DFT results

Crystal & Case & Method & max. W-C bond length (adsorbate) [Å] \\
\hline
W(CH3)6 adsorbed on Si-terminated tetragonal WSi2(112) precovered with 3.2 N(CH3)2 per nm² & 1.24 nm² cell & rev-vdW-DF2 & 2.19 \\